When the gas-phase dissociative electron attachment e⁻ + SiCpH3 → SiCpH2⁻ + H is calculated with PBE0-D3(BJ)//ωB97X-D3(BJ) (remark: not checked against measurements), the thermochemical threshold energy at 0 K is 2.18 eV.
We ran B2GP-PLYP-D3(BJ)//ωB97X-D3(BJ) on the gas-phase dissociative electron attachment e⁻ + LaH(NMe2)2 → LaH(NMe2) + NMe2⁻ (remark: not checked against measurements) and found that its thermochemical threshold energy at 0 K is 3.14 eV.
When the gas-phase dissociative ionization e⁻ + Sc(NH2)(OEt)2 → Sc(NH2)(OEt)⁺ + OEt + 2 e⁻ is calculated with B2GP-PLYP-D3(BJ)//ωB97X-D3(BJ) (remark: not checked against measurements; a structure keeps a stray imaginary mode), the thermochemical threshold energy at 0 K is 10.75 eV.
We ran CCSD(T)//ωB97X-D3(BJ) on the gas-phase dissociative electron attachment e⁻ + WMe5 → WMe4⁻ + CH3 (remark: not checked against measurements) and found that its thermochemical threshold energy at 0 K is 1.48 eV.
We ran CCSD(T)//ωB97X-D3(BJ) on the gas-phase dissociative ionization e⁻ + VCl3(NHMe) → VCl3 + NHMe⁺ (rearranged) + 2 e⁻ (remark: not checked against measurements; some of this molecule's thresholds have a large triples correction) and found that its thermochemical threshold energy at 0 K is 9.12 eV.
We ran ωB97M-V//ωB97X-D3(BJ) on the gas-phase ion-pair formation e⁻ + Hf(OMe)4(SMe2) → Hf(OMe)4⁻ + Me2S⁺ + e⁻ (remark: not checked against measurements) and found that its thermochemical threshold energy at 0 K is 9.76 eV.
When the gas-phase dissociative ionization e⁻ + Hf(MeCp)(NMe2)3 → Hf(MeCp)(NMe2)2 + NMe2⁺ (rearranged) + 2 e⁻ is calculated with B2GP-PLYP-D3(BJ)//ωB97X-D3(BJ) (remark: not checked against measurements), the thermochemical threshold energy at 0 K is 9.73 eV.
We ran r2SCAN-D4//ωB97X-D3(BJ) on the gas-phase dissociative ionization e⁻ + Cu(nacnac)(C2H4) → Cu(nacnac) + C2H4⁺ + 2 e⁻ (nacnac: N,N'-dimethyl-2,4-pentanediiminato) (remark: not checked against measurements) and found that its thermochemical threshold energy at 0 K is 11.87 eV.
We ran r2SCAN-D4//ωB97X-D3(BJ) on the electron-induced dipolar dissociation of gaseous TeH(NiPr₂) into H⁻ and Te(NiPr₂)⁺ (remark: not checked against measurements; a ground state's spin is unsure) and found that its thermochemical threshold energy at 0 K is 8.69 eV.
When the gas-phase dissociative ionization e⁻ + SbCl2(OtBu) → SbCl2⁺ + OtBu + 2 e⁻ is calculated with ωB97M-V//ωB97X-D3(BJ) (remark: not checked against measurements), the thermochemical threshold energy at 0 K is 11.42 eV.
We ran r2SCAN-D4//ωB97X-D3(BJ) on the gas-phase dissociative ionization e⁻ + Co(vtms)(CO)(NO) → Co(vtms)(CO)⁺ + NO + 2 e⁻ (vtms: vinyltrimethylsilane) (remark: not checked against measurements) and found that its thermochemical threshold energy at 0 K is 9.00 eV.
We ran r2SCAN-D4//ωB97X-D3(BJ) on the gas-phase dissociative ionization e⁻ + Hf(NMe2)3(OSiH3) → Hf(NMe2)3 + SiH3O⁺ (rearranged) + 2 e⁻ (remark: not checked against measurements) and found that its thermochemical threshold energy at 0 K is 12.35 eV.
When the gas-phase dissociative electron attachment e⁻ + WOCl4(thf) → WCl4(thf) + O⁻ (thf: tetrahydrofuran) is calculated with r2SCAN-D4//ωB97X-D3(BJ) (remark: not checked against measurements), the thermochemical threshold energy at 0 K is 4.76 eV.
We ran CCSD(T)//ωB97X-D3(BJ) on the gas-phase dissociative electron attachment e⁻ + ZnCl(OAc) → ZnCl⁻ + OAc (remark: not checked against measurements) and found that its thermochemical threshold energy at 0 K is 2.50 eV.
When the gas-phase dissociative electron attachment e⁻ + CoCp(C4H6) → Co(C4H6) + Cp⁻ (ligand: butadiene) is calculated with ωB97M-V//ωB97X-D3(BJ) (remark: not checked against measurements; the double hybrid and the other functionals disagree; a ground state's spin is unsure), the thermochemical threshold energy at 0 K is 2.07 eV.
We ran CCSD(T)//ωB97X-D3(BJ) on the gas-phase dissociative ionization e⁻ + Ru(MeCp)(NH2) → Ru(NH2) + MeCp⁺ + 2 e⁻ (remark: not checked against measurements; some of this molecule's thresholds have a large triples correction; a ground state's spin is unsure) and found that its thermochemical threshold energy at 0 K is 13.00 eV.
When the gas-phase dissociative ionization e⁻ + LaCl2(OtBu) → LaCl2⁺ + OtBu + 2 e⁻ is calculated with ωB97M-V//ωB97X-D3(BJ) (remark: not checked against measurements), the thermochemical threshold energy at 0 K is 11.02 eV.
When the gas-phase ion-pair formation e⁻ + Se(NH2)(NHtBu) → Se(NHtBu)⁺ + NH2⁻ + e⁻ is calculated with ωB97M-V//ωB97X-D3(BJ) (remark: not checked against measurements), the thermochemical threshold energy at 0 K is 9.32 eV.
When the gas-phase dissociative ionization e⁻ + AlMe2(NMe2) → AlMe2 + NMe2⁺ (rearranged) + 2 e⁻ is calculated with PBE0-D3(BJ)//ωB97X-D3(BJ) (remark: not checked against measurements), the thermochemical threshold energy at 0 K is 9.74 eV.
We ran CCSD(T)//ωB97X-D3(BJ) on the gas-phase dissociative electron attachment e⁻ + TeH(NiPr2) → TeH + NiPr2⁻ (remark: not checked against measurements) and found that its thermochemical threshold energy at 0 K is 0.81 eV.
When the gas-phase dissociative ionization e⁻ + YCl2(NEt2) → YCl2⁺ + NEt2 + 2 e⁻ is calculated with PBE0-D3(BJ)//ωB97X-D3(BJ) (remark: not checked against measurements), the thermochemical threshold energy at 0 K is 10.25 eV.
When the gas-phase ion-pair formation e⁻ + AsMe2(NHtBu) → AsMe(NHtBu)⁺ + CH3⁻ + e⁻ is calculated with CCSD(T)//ωB97X-D3(BJ) (remark: not checked against measurements), the thermochemical threshold energy at 0 K is 8.85 eV.
When the gas-phase dissociative electron attachment e⁻ + Sn(allyl)2 → Sn(allyl)⁻ (rearranged) + allyl is calculated with CCSD(T)//ωB97X-D3(BJ) (remark: not checked against measurements), the thermochemical threshold energy at 0 K is 1.14 eV.
When the gas-phase dissociative ionization e⁻ + Ge(NH2)(dmamp) → Ge(NH2) + dmamp⁺ (rearranged) + 2 e⁻ (dmamp: 1-dimethylamino-2-methyl-2-propoxo) is calculated with r2SCAN-D4//ωB97X-D3(BJ) (remark: not checked against measurements), the thermochemical threshold energy at 0 K is 8.81 eV.